Simulation summary

| Crystal | Space group | Method | Remark | Density of states within about 0.4 eV of the Fermi level [states/eV per atom] |
|---|---|---|---|---|
| InN | P-6m2 | PBE+D3 | doubtful | 0.198 |
| W2Ru2GeSi7 | Pm, No. 6 | DFT (PBEsol) | - | 0.239 |